Simulation summary

Within r2SCANh, ordered Ba0.5Sr0.5S (P4/mmm, #123) is found to have a calculated energy band gap of 3.26 eV.
Within HSE06, CdXe2Br2 (P-3m1, #164) is found to have a calculated energy band gap of 4.49 eV.
Within r2SCANh, Li6CdS4 (P-42m, #111) is found to have a calculated energy band gap of 3.88 eV.
Within r²SCAN, BaSrTiO4 (P-1, #2) is found to have a calculated energy band gap of 4.36 eV.
Within HSE06 with spin-orbit coupling, Rb2Te2 (Pbam, #55) is found to have a calculated energy band gap of 1.59 eV.
Within HSE06, Si2IBr4 (P-1, #2) is found to have a calculated energy band gap of 3.42 eV.
Within r²SCAN, SbSI (P212121, #19) is found to have a calculated energy band gap of 1.99 eV. Experiment gives SbSI (phase not stated) a band gap of 1.84 eV (indirect, microrods).
kesterite Cu2ZnSiSe4 was studied in HSE06, where its calculated energy band gap equals 1.98 eV. In experiments on Cu2ZnSiSe4 (wurtz-stannite, Pmn21), the band gap is 2.2 eV (indirect, E parallel to c, extrapolated to 0 K).
TeSe2 (C2) was studied in HSE06, where its calculated energy band gap equals 1.17 eV.
LiRaAs (P63/mmc) was studied in HSE06, where its calculated energy band gap equals 1.30 eV.
Within HSE06, anti-Ruddlesden-Popper Ba4Sb2O (I4/mmm) is found to have a calculated energy band gap of 1.16 eV.
Within DD-RSH-CAM, Li(NH3)Cl (Cmc21, #36) is found to have a calculated energy band gap of 9.27 eV.
SrI2 (Fd-3m) was studied in r2SCAN+rVV10, where its calculated energy band gap equals 4.29 eV.
PrSiB3 (Pmmm, #47) (non-spin-polarized) was studied in PBE (remark: 4f levels left out), where its calculated energy band gap equals 0.00 eV.
LiBeN (P21/c, #14) was studied in r2SCAN+rVV10, where its calculated energy band gap equals 2.56 eV.
CsNi(SeH)Se (P21/m, #11) was studied in HSE06, where its calculated energy band gap equals 2.04 eV.
NiMnI2 (P3m1, #156) was studied in HSE06, where its calculated energy band gap equals 2.01 eV.
Within r2SCAN+U, Sr2MnTcO6 (I4/m) is found to have a calculated energy band gap of 0.00 eV.
Within r2SCAN+rVV10, Ag2SrSiS4 (I-42m, #121) is found to have a calculated energy band gap of 1.12 eV. When it is measured, the band gap is 2.08 eV (tetragonal).
K2PtO3 (C2/m) (no spin) was studied in r2SCAN+rVV10, where its calculated energy band gap equals 1.28 eV.
TlMgGaO4 (R3m, #160) was studied in HSE06, where its calculated energy band gap equals 2.39 eV.
InP3O9 (Cc) was studied in r²SCAN, where its calculated energy band gap equals 5.42 eV. When InP3O9 (phase not stated) is measured, the band gap is 5.6 eV.
Within HSE06, CdHfO3 (R-3) is found to have a calculated energy band gap of 4.57 eV.
Hf2Zr2Ga3 (P6/mmm, #191) was studied in r²SCAN, where its calculated energy band gap equals 0.00 eV.
Li4BeP2 (Pmm2) was studied in LAK, where its calculated energy band gap equals 2.00 eV.
Within HSE06, Hg2AuS2F (P21, #4) is found to have a calculated energy band gap of 2.99 eV.
LiCaPaF8 (I-4, #82) was studied in r²SCAN, where its calculated energy band gap equals 4.82 eV.
Within r2SCAN+rVV10, CsMnFeP2 (Cmme, #67) is found to have a calculated energy band gap of 0.82 eV.
Within r²SCAN, HgAl2S4 (Fd-3m) is found to have a calculated energy band gap of 1.75 eV.
Within HSE06, VI2 (R-3m) is found to have a calculated energy band gap of 3.61 eV.
Within HSE06, RbPaSe3 (R-3m, #166) is found to have a calculated energy band gap of 1.39 eV.
Within HSE06, KAt (Pm-3m) is found to have a calculated energy band gap of 3.16 eV.